Relaxed structures from a DFT study of a regular Si atom (as a self-trapping site) near the interface of La-doped HfO2/SiO2 on Si(001)

They can include metastable forms and reference structures, such as a clean host or a free molecule. Learned potentials proposed many of the starting structures, and made any amorphous part.

A periodic cell (H4Hf29La4O128Si122, charge -1, net moment 1 μB), relaxed in r2SCAN:
287
Lattice="10.8885 0 0 0 10.8885 0 -0.2157 0.2866 38.3443" pbc="T T T"
Si 7.352 1.496 0.154
Si 6.425 6.597 0.348
Si 3.557 9.471 0.32
Si 9.252 3.963 0.481
Si 4.297 4.348 0.534
Si 1.641 7.013 0.467
Si 9.957 10.04 0.517
Si 0.695 0.956 0.635
Si 5.528 2.621 1.507
Si 5.318 8.32 1.54
Si 8.014 5.502 1.717
Si 10.876 8.205 1.666
Si 2.504 0.029 1.801
Si 8.248 0.088 1.802
Si 10.756 2.778 1.835
Si 2.77 5.524 1.865
Si 4.039 1.413 2.954
Si 9.441 6.874 3.003
Si 6.728 9.597 2.974
Si 1.313 4.144 3.095
Si 6.724 4.051 3.051
Si 4.079 6.978 3.123
Si 1.252 9.525 3.188
Si 9.437 1.481 3.26
Si 5.363 0.056 4.362
Si 2.697 2.764 4.393
Si 5.397 5.496 4.395
Si 10.802 5.521 4.399
Si 8.082 8.231 4.368
Si 10.809 0.051 4.505
Si 8.045 2.815 4.535
Si 2.664 8.225 4.509
Si 1.33 1.415 5.803
Si 6.679 1.405 5.808
Si 4.011 4.156 5.763
Si 9.46 4.182 5.81
Si 1.272 6.85 5.806
Si 6.765 6.849 5.767
Si 4.033 9.613 5.801
Si 9.418 9.572 5.792
Si 5.34 2.795 7.146
Si 10.824 2.792 7.126
Si 2.641 5.485 7.134
Si 5.388 8.216 7.118
Si 10.803 8.232 7.141
Si 8.07 10.934 7.135
Si 2.675 0.064 7.172
Si 8.111 5.528 7.17
Si 4 1.443 8.532
Si 9.441 1.419 8.475
Si 1.286 4.138 8.503
Si 6.728 4.145 8.501
Si 4.011 6.859 8.479
Si 9.464 6.891 8.526
Si 1.29 9.582 8.512
Si 6.729 9.579 8.502
Si 5.391 0.08 9.843
Si 10.828 0.098 9.839
Si 8.059 2.747 9.845
Si -0.053 5.519 9.844
Si 2.612 2.777 9.87
Si 5.367 5.511 9.85
Si 2.652 8.197 9.853
Si 8.088 8.24 9.859
Si 9.458 4.121 11.129
Si 3.992 4.13 11.192
Si 6.734 6.872 11.215
Si 4.027 9.602 11.162
Si 9.447 9.642 11.174
Si 1.266 1.443 11.27
Si 6.694 1.423 11.284
Si 1.312 6.832 11.254
Si 8.095 5.425 12.475
Si 5.381 8.277 12.534
Si 10.813 8.28 12.485
Si 2.699 10.949 12.538
Si 5.254 2.775 12.624
Si 10.76 2.841 12.585
Si 2.664 5.416 12.616
Si 8.122 10.972 12.597
Si 9.477 6.824 13.739
Si 6.69 4.144 13.888
Si 4.043 6.873 13.857
Si 1.3 9.628 13.854
Si 6.755 9.609 13.946
Si 9.416 1.505 13.991
Si 3.89 1.415 14.086
Si 1.284 4.054 14.056
Si 0.307 0.461 15.081
Si 0.219 5.85 15.115
Si 7.923 7.904 15.075
Si 2.473 8.039 15.117
Si 5.629 5.78 15.184
Si 5.605 0.301 15.274
Si 7.755 2.612 15.305
Si 1.97 2.168 15.403
O 1.339 6.954 15.59
O 6.792 6.865 15.666
O 6.684 1.445 15.771
H 5.026 5.207 16.417
O 8.855 8.37 16.351
H 10.793 10.853 16.416
O 3.17 8.568 16.511
O 10.441 5.437 16.553
O 5.028 10.486 16.647
O 8.202 3.412 16.674
O 2.013 2.351 17.088
Si 3.777 9.781 17.368
O 2.614 10.82 17.709
Si 8.884 8.316 17.944
Si 10.489 5.633 18.13
Si 8.115 3.968 18.181
Si 1.892 1.252 18.301
O 7.214 5.311 18.35
O 9.412 9.742 18.445
O 7.408 7.984 18.51
O 0.347 0.829 18.64
O 9.857 7.109 18.562
O 9.592 4.416 18.709
O 1.081 5.6 18.779
O 4.298 9.189 18.8
O 7.48 2.812 19.097
O 5.165 6.704 19.075
Si 6.788 6.632 19.183
Si 10.274 10.687 19.436
O 2.565 1.689 19.713
Si 4.249 7.853 19.74
O 5.682 0.992 19.88
O 2.772 7.232 20.013
O 3.178 4.666 20.135
Si 2.02 5.788 20.077
Si 6.522 2.295 20.278
O 0.279 9.581 20.274
O 9.319 0.586 20.441
O 5.555 3.582 20.68
O 7.249 6.668 20.735
O 2.823 9.906 20.893
O 5.061 8.459 21.03
Hf 4.713 10.592 21.039
O 0.572 3.112 21.254
Si 4.232 4.306 21.311
O 1.035 5.685 21.392
La 9.898 7.412 21.463
Si 1.361 9.8 21.504
Hf 2.109 1.958 21.644
O 7.405 2.105 21.63
O 9.467 4.999 21.604
O 8.426 9.177 21.632
Si 0.037 4.43 21.976
Hf 8.3 0.282 22.103
O 4.867 5.581 22.077
O 1.026 0.334 22.248
O 3.911 0.939 22.327
Hf 6.745 8.291 22.312
O 6.273 10.4 22.344
O 3.424 3.418 22.389
La 7.291 4.596 22.484
O 1.034 8.584 22.468
O 7.785 6.802 23.144
O 9.555 0.564 23.544
O 0.047 4.176 23.562
O 2.595 6.847 23.739
O 10.185 7.392 23.742
O 5.258 8.135 23.83
Hf 4.441 6.379 23.923
O 1.95 1.978 23.952
O 5.777 2.568 24.065
Hf 3.985 1.767 24.197
O 7.539 9.113 24.327
Hf 0.413 0.81 24.475
O 6.156 5.155 24.456
Hf 1.088 7.905 24.479
Hf 8.611 7.465 24.957
O 1.319 9.971 24.986
O 4.145 10.826 25.036
Hf 5.852 9.727 25.266
Hf 10.713 4.312 25.52
O 0.751 6.078 25.488
O 8.969 5.47 25.562
O 10.392 2.169 25.709
Hf 5.987 3.663 25.777
O 4.162 5.878 25.866
O 4.2 2.669 26.181
O 9.863 8.46 26.198
O 2.222 7.966 26.315
O 7.694 2.943 26.386
O 4.803 8.666 26.576
Hf 2.779 9.889 26.593
O 6.683 10.877 26.645
O 1.523 4.028 26.795
Hf 2.307 5.964 26.787
O 7.426 7.403 26.803
O 1.834 0.834 26.951
O 6.323 5.037 27.338
Hf 9.174 1.99 27.423
Hf 5.398 6.857 27.352
O 9.875 4.103 27.529
Hf 8.307 5.471 27.547
O 9.713 10.92 27.685
Hf 3.242 1.975 27.871
Hf 9.053 8.803 27.976
O 4.118 10.887 27.955
O 3.795 5.972 28.302
O 1.093 6.146 28.422
Hf 6.186 0.334 28.534
O 1.812 9.526 28.463
O 9.25 6.835 28.667
O -0.124 2.157 28.785
Hf 0.694 4.06 28.796
O 7.647 1.782 28.937
O 7.458 9.599 29.026
Hf 0.439 11.079 29.043
O 5.076 2.118 29.069
O 2.536 3.391 29.158
O 5.811 7.215 29.292
O 8.038 4.668 29.434
O 10.422 9.178 29.434
O 2.341 0.923 29.634
Hf 1.206 7.731 29.731
O 3.271 8.01 29.88
Hf 3.295 10.028 30.023
Hf 6.741 3.284 30.148
O 5.303 10.214 30.163
Hf 4.166 6.158 30.251
O 5.141 4.417 30.526
Hf 6.502 8.614 30.636
O -0.026 4.644 30.654
O 2.205 5.791 30.845
Hf 9.114 5.894 30.833
O 8.149 7.626 30.899
O -0.154 7.162 31.02
O -0.026 0.524 31.082
La 3.624 2.334 31.185
O 1.531 9.22 31.241
O 6.139 1.993 31.661
O 1.21 2.903 31.741
O 7.901 4.23 31.836
Si 1.375 4.677 31.802
O 5.172 7.406 31.758
La 9.823 9.019 31.942
O 3.399 10.861 31.91
Si 0.092 1.757 32.131
O 9.466 2.275 32.257
O 2.99 4.301 32.539
O 7.282 9.589 32.456
O 9.275 6.482 32.917
Si 8.536 3.338 33.043
Hf 2.329 9.663 33.106
O 0.715 5.249 33.153
Si 6.066 1.948 33.288
Si 4.684 7.412 33.324
O 3.15 7.897 33.369
O 0.562 1.281 33.635
O 4.856 3.02 33.627
O 5.799 0.444 33.813
Si 4.011 4.438 33.793
O 4.848 5.84 33.758
O 7.428 2.533 33.904
Si 10.182 5.574 33.869
O 0.323 9.695 33.877
Si 6.52 9.85 33.877
O 9.412 4.158 34.1
O 5.551 8.547 34.101
O 3.094 10.636 34.655
Si 0.068 11.07 34.759
O 9.447 0.536 35.23
O 3.271 4.439 35.195
O 7.44 9.879 35.218
O 10.504 6.163 35.328
Si 2.637 0.402 36.037
O 2.771 2.019 36.019
O 1.013 11.009 36.067
Si 8.281 10.825 36.237
Si 2.514 3.578 36.325
O 0.967 4.065 36.322
Si 0.102 5.404 36.673
O 7.28 0.982 37.015
O 3.475 10.645 37.272
O 9.09 9.974 37.359
O 9.703 4.974 37.526
O 0.968 6.487 37.478
H 6.845 7.406 37.453
H 0.849 1.789 37.663
O 3.168 3.939 37.731
O 8.03 3.115 38.205
O 5.095 5.749 38.21
O 2.415 8.474 38.236
